DFT results

We ran transition-state theory on HSE06-D3(BJ)//r2SCAN+rVV10 on the reaction Ru(dmbd)(CO)3 → Ru(dmbd)(CO)2* + CO (Ru(dmbd)(CO)3 = tricarbonyl(2,3-dimethylbutadiene)ruthenium) at a full inhibitor layer of trimethoxy(propyl)silane (bound by Si(nPr)(OMe)3 + H* → SiC5H13O2* + CH4O; 2.8 per nm²), less one molecule per cell, on a-SiO₂ (4.1 OH/nm²) (1.45 nm² slab cell, gas phase at 10 Pa) (remark: not checked against measurements; a spectator ligand has slipped on or left its metal; from a constrained structure, not a true saddle; one patch of a glass that a learned potential made; the products lie above the transition state; the separated products may be too high; the slab has a lower form; with estimated vibrations) and found that its log10(net TOF / s⁻¹) at 150 °C, without competing reactions is -22.5, its log10(net TOF / s⁻¹) at 250 °C, without competing reactions is -18.4 and its log10(net TOF / s⁻¹) at 350 °C, without competing reactions is -15.7.
We ran transition-state theory on rev-vdW-DF2//r2SCAN+rVV10 on the reaction Hf(NMe2)4 → Hf(NMe2)3* + NMe2* (Hf(NMe2)4 = tetrakis(dimethylamido)hafnium) at a full inhibitor layer of 1-hexyne (bound by BuCCH → C6H9* + ½ H2; 6.1 per nm²), less one molecule per cell, on Cu(111) (clean surface) (1.48 nm² slab cell, gas phase at 10 Pa) (remark: not checked against measurements; a surface atom is drawn up, over an unknown barrier; from a constrained structure, not a true saddle; its electronic state is in doubt; the final products' energy is unknown; the inhibitors move aside, over an unknown barrier; with estimated vibrations) and found that its log10(net TOF / s⁻¹) at 150 °C, without competing reactions is -48.6, its log10(net TOF / s⁻¹) at 250 °C, without competing reactions is -40.3 and its log10(net TOF / s⁻¹) at 350 °C, without competing reactions is -34.7.
When the reaction Ru(chd)(CO)3 → C9H7O3Ru* + H* (by C-H scission; Ru(chd)(CO)3 = tricarbonyl(1,3-cyclohexadiene)ruthenium) on W(110) (clean surface) (1.13 nm² slab cell, gas phase at 10 Pa) is calculated with transition-state theory on optB88-vdW//r2SCAN+rVV10 (remark: r2SCAN+rVV10 missed its lab check on sticking probabilities; assumes that the H is carried off; with estimated vibrations), the log10(net TOF / s⁻¹) at 150 °C, without competing reactions is -5.1, the log10(net TOF / s⁻¹) at 250 °C, without competing reactions is -1.6, the log10(net TOF / s⁻¹) at 350 °C, without competing reactions is 0.7 and the log10(net TOF / s⁻¹) at 450 °C, without competing reactions is 2.5.
When the reaction Ru(EtCp)2 → C14H17Ru* + H* (by C-H scission; Ru(EtCp)2 = bis(ethylcyclopentadienyl)ruthenium) at a full inhibitor layer of acetic acid (bound by AcOH → C2H3O* + O* + ½ H2; 3.9 per nm²), less one molecule per cell, on Mo(110) (clean surface) (1.54 nm² slab cell, gas phase at 10 Pa) is calculated with transition-state theory on r2SCAN+rVV10 (remark: not checked against measurements; assumes that the H is carried off; with estimated vibrations), the log10(net TOF / s⁻¹) at 150 °C, without competing reactions is 3.6, the log10(net TOF / s⁻¹) at 250 °C, without competing reactions is 2.7 and the log10(net TOF / s⁻¹) at 350 °C, without competing reactions is 2.1.
When the reaction O-H* + Hf(NMe2)4 → O-Hf(NMe2)3* + HNMe2 (Hf(NMe2)4 = tetrakis(dimethylamido)hafnium) at a full inhibitor layer of butanal (bound by butanal + H* → C4H9O*; 3.0 per nm²) on monoclinic ZrO₂(-111), hydroxylated (4.5 bridging OH per nm²) (1.33 nm² slab cell, gas phase at 10 Pa) is calculated with transition-state theory on rev-vdW-DF2//r2SCAN+rVV10 (remark: not checked against measurements; an unconfirmed saddle; the separated products may be too high; with estimated vibrations), the log10(net TOF / s⁻¹) at 150 °C, without competing reactions is -15.1, the log10(net TOF / s⁻¹) at 250 °C, without competing reactions is -13.6 and the log10(net TOF / s⁻¹) at 350 °C, without competing reactions is -12.6.
When the reaction O-H* + HfI4 → O-HfI3* + HI at a full inhibitor layer of ethanol (bound by EtOH + OH* → C2H5O* + H2O; 5.9 per nm²), less one molecule per cell, on a-HfO₂ (6.7 OH/nm²) (1.19 nm² slab cell, gas phase at 10 Pa) is calculated with transition-state theory on HSE06-D3(BJ)//r2SCAN+rVV10 (remark: not checked against measurements; a lower path may exist; an unconfirmed saddle; one patch of a glass that a learned potential made; with estimated vibrations), the log10(net TOF / s⁻¹) at 150 °C, without competing reactions is -3.8, the log10(net TOF / s⁻¹) at 250 °C, without competing reactions is -3.5 and the log10(net TOF / s⁻¹) at 350 °C, without competing reactions is -3.2.
When the reaction MoF6 → MoF5* + F* on adsorbate-free amorphous Al₂O₃ (1.11 nm² slab cell, gas phase at 10 Pa) is calculated with transition-state theory on rev-vdW-DF2//r2SCAN+rVV10 (remark: this method missed its lab check on sticking probabilities; a higher saddle may lie on the way; one patch of a glass that a learned potential made; the adsorbed molecule has a nearly broken bond; the product can fall back, so it assumes a further step that takes 1 s), the log10(net TOF / s⁻¹) at 150 °C, without competing reactions is 2.5, the log10(net TOF / s⁻¹) at 250 °C, without competing reactions is 2.3, the log10(net TOF / s⁻¹) at 350 °C, without competing reactions is 2.2 and the log10(net TOF / s⁻¹) at 450 °C, without competing reactions is 2.0.
We ran transition-state theory on optB88-vdW//r2SCAN+rVV10 on the reaction Hf(NMe2)4 → C8H23HfN4* + H* (by C-H scission; Hf(NMe2)4 = tetrakis(dimethylamido)hafnium) at a full inhibitor layer of trimethoxy(propyl)silane (bound by Si(nPr)(OMe)3 → SiC6H15O3* + ½ H2; 1.9 per nm²) on Ru(0001) (clean surface) (1.57 nm² slab cell, gas phase at 10 Pa) (remark: not checked against measurements; assumes that the H is carried off; with estimated vibrations) and found that its log10(net TOF / s⁻¹) at 150 °C, without competing reactions is -11.7, its log10(net TOF / s⁻¹) at 250 °C, without competing reactions is -10.7 and its log10(net TOF / s⁻¹) at 350 °C, without competing reactions is -10.1.
We ran transition-state theory on r2SCAN+rVV10 on the reaction Mo(NtBu)2(NMe2)* + H2 → MoH(NtBu)2* + HNMe2 on amorphous Si3N4 with 4.3 NH2 and 4.3 NH per nm², carrying the product of N-H* + Mo(NtBu)2(NMe2)2 → N-Mo(NtBu)2(NMe2)* + HNMe2 (2.33 nm² slab cell, gas phase at 10 Pa) (remark: not checked against measurements; its edge-sharing tetrahedra may be unusually reactive; one patch of a glass that a learned potential made; the adsorbed and transition states count from slightly different forms of the surface; the reference surface relaxed to a lower form; the slab has a lower form) and found that its log10(net TOF / s⁻¹) at 150 °C, without competing reactions is -13.1, its log10(net TOF / s⁻¹) at 250 °C, without competing reactions is -10.2, its log10(net TOF / s⁻¹) at 350 °C, without competing reactions is -8.2 and its log10(net TOF / s⁻¹) at 450 °C, without competing reactions is -6.7.
When the reaction [C2H3O2]* + MoF6 → F* + [C2H3O2]MoF5* at a full inhibitor layer of acetic acid (bound by AcOH → C2H3O2* + ½ H2; 5.6 per nm²) on bare TiN(100) (1.78 nm² cell, gas at 10 Pa) is calculated with transition-state theory on r2SCAN+rVV10 (remark: not checked against measurements; each molecule is taken to wait as the bound ion; from a constrained structure, not a true saddle; the adsorbed precursor is ionized, so this holds only at about one per cell; the product can fall back, so it assumes a further step that takes 1 s; with estimated vibrations), the log10(net TOF / s⁻¹) at 250 °C, without competing reactions is -2.2, the log10(net TOF / s⁻¹) at 400 °C, without competing reactions is -2.1 and the log10(net TOF / s⁻¹) at 550 °C, without competing reactions is -2.8.
When the reaction [C2H5O]* + MoO2Cl2 → Cl* + [C2H5O]MoO2Cl at a full inhibitor layer of ethanol (bound by EtOH + OH* → C2H5O* + H2O; 4.1 per nm²), less one molecule per cell, on a-TiO₂ (4.1 OH/nm²) (1.46 nm² slab cell, gas phase at 10 Pa) is calculated with transition-state theory on rev-vdW-DF2//r2SCAN+rVV10 (remark: not checked against measurements; in the adsorbed product the ligand only bridges to the surface; no saddle was found; one patch of a glass that a learned potential made; the products lie above the transition state; with estimated vibrations), the log10(net TOF / s⁻¹) at 250 °C, without competing reactions is 4.2, the log10(net TOF / s⁻¹) at 400 °C, without competing reactions is 4.1 and the log10(net TOF / s⁻¹) at 550 °C, without competing reactions is 4.1.